DFT results

With r2SCAN+rVV10, we obtain for neutral Sb_Ge in GeSb2Se4 (space group R3m, rhombohedral) (28-atom cell, from the pure elements) (remark: doubtful: it includes the strain energy of another functional's geometry) a formation energy of 0.25 eV.

Calculations on a neutral O interstitial in AlInGa2O6 (space group R3) (40-atom cell, from the pure elements) with LDA (remark: doubtful: it includes the strain energy of another functional's geometry) yield a formation energy of 1.89 eV.